Simulation summary

TaV7W2Cr2 [#107]; SevenNet-0 (machine-learned potential); frequency of the highest optical mode at Γ in the computed cell: 241.1 cm^-1; mixing enthalpy with respect to P4/mmm Ta4WCr and P4/mmm V4WCr: 22.70 meV per atom